Calculations on FeGe4P4 (P1) with DFT-HSE06 yield a calculated least direct gap of 1.87 eV and a calculated band gap with spin-orbit coupling of 1.68 eV.

With DFT-HSE06, we obtain for BiAlTe3 (P21/m) a calculated least direct gap of 0.65 eV, a calculated band gap with spin-orbit coupling of 0.23 eV and a calculated least direct gap with spin-orbit coupling of 0.26 eV.

Calculations on CsKLiBr3 (Cmcm) with r2SCAN+rVV10 yield a calculated least direct gap of 5.03 eV.

Calculations on Ba2MgB2S6 (R-3m) with DFT-HSE06 yield a calculated least direct gap of 1.59 eV and a calculated band gap with spin-orbit coupling of 1.59 eV.

Calculations on Ti2ICl5 (Amm2) with DFT-HSE06 yield a calculated least direct gap of 2.40 eV and a calculated band gap with spin-orbit coupling of 2.36 eV.

Calculations on MgCoO(PO4) (P-1) with DFT-HSE06 yield a calculated least direct gap of 3.02 eV.

Calculations on Na3LiWO5 (P-1) with DFT-HSE06 yield a calculated least direct gap of 5.05 eV, a calculated band gap with spin-orbit coupling of 4.97 eV and a calculated least direct gap with spin-orbit coupling of 4.97 eV.

With DFT-HSE06, we obtain for TlPd2Se3 (P-3m1) a calculated least direct gap of 0.67 eV, a calculated band gap with spin-orbit coupling of 0.49 eV and a calculated least direct gap with spin-orbit coupling of 0.61 eV.

Calculations on Mn3In2Br8 (C2/m) with DFT-HSE06 yield a calculated least direct gap of 3.80 eV.

With DFT-HSE06, we obtain for Sr(HF2)2 (Fddd) a calculated least direct gap of 9.78 eV and a calculated band gap with spin-orbit coupling of 9.78 eV.

With r2SCAN+rVV10, we obtain for Cs3AcPu2Se6 (C2/m) a calculated least direct gap of 0.90 eV and a calculated band gap with spin-orbit coupling of 0.77 eV.

With DFT-HSE06, we obtain for Fr2InGaI6 (Fm-3m) a calculated least direct gap of 1.32 eV, a calculated band gap with spin-orbit coupling of 0.43 eV and a calculated least direct gap with spin-orbit coupling of 1.27 eV.